Computed values

crystal, symmetry, method, remark, maximum zone-center phonon frequency (no LO-TO splitting) [cm-1]
LiMgPtBi, F-43m, DFT-HSE06, without LO-TO splitting, 296